Simulation summary

Ca1 O6 V3 (space group P2_1/c); r2SCAN+U; ΔEf -2.73 eV per atom